compound & space group & functional & density of states within about 0.2 eV of the Fermi level [states/eV per atom] & mean Fermi velocity [10⁵ m/s] \\
\hline
VRh & Cmmm, orthorhombic & HISS & 0.218 & 4.446 \\